DFT results

Task: estimate the r2SCAN meta-GGA result for CaPt (110) (space group Pm-3m, #221).
Answer: E_surf 0.9 J/m2

Q: What does DFT (PBE) give for Rh2BeH2 (103) (space group I4/mmm, #139)?
A: The E_surf is 1.2 J/m2.

Task: estimate the r2SCAN meta-GGA result for BaAg2 (10-11) (space group P6/mmm, #191).
Answer: E_surf 0.5 J/m2

Task: estimate the r2SCAN+rVV10 result for the (001) surface of CsRh2As2 (space group I4/mmm).
Answer: E_surf 0.5 J/m2

Q: What does DFT (PBE) give for Cs4LiTiO4 (130) (space group I-4, #82)?
A: The E_surf is 0.0 J/m2.

Q: What does r2SCAN+rVV10 give for Cs3LuAs2 (010) (space group Pccm, #49)?
A: The E_surf is 0.2 J/m2.

Q: What does DFT (PBE) give for the (110) surface of LuRu (space group Pm-3m)?
A: The E_surf is 1.7 J/m2.

Task: estimate the DFT (PBE) result for WAl (001) (space group P4/nmm, #129).
Answer: E_surf 1.3 J/m2